First-principles data

Q: What does DFT-r2SCAN give for chalcopyrite CdSnAs2 (I-42d)?
A: The net magnetization is 0.0 μB/atom.

Task: estimate the DFT-r2SCAN result for RbCaI3 (Pnma).
Answer: net magnetization 0.0 μB/atom

Task: estimate the r2SCAN+rVV10 result for Sb8Te3 (R-3m).
Answer: net magnetization 0.0 μB/atom

Q: What does r2SCAN+rVV10 give for LiTlHPO3 (P31c)?
A: The net magnetization is 0.0 μB/atom.

Q: What does DFT-r2SCAN give for PtSnTe (Pca21)?
A: The net magnetization is 0.0 μB/atom.

Task: estimate the vdW-DF3-opt2 result for ScOBr (Pmmn).
Answer: net magnetization 0.0 μB/atom

Task: estimate the DFT-r2SCAN result for TlNbO4 (C2/c).
Answer: net magnetization 0.0 μB/atom

Q: What does r2SCAN+rVV10 give for RbSbBr6 (C2/c)?
A: The net magnetization is 0.0 μB/atom.

Task: estimate the DFT-r2SCAN result for ThAg2Cd (Fm-3m).
Answer: net magnetization 0.0 μB/atom

Task: estimate the r2SCAN+rVV10 result for NbWO2Cl4 (C2/m).
Answer: net magnetization 0.0 μB/atom

Task: estimate the DFT-r2SCAN result for InGaN2 (Pna21).
Answer: net magnetization 0.0 μB/atom

Task: estimate the DFT-r2SCAN result for Sr2Cu2Ga (Immm).
Answer: net magnetization 0.0 μB/atom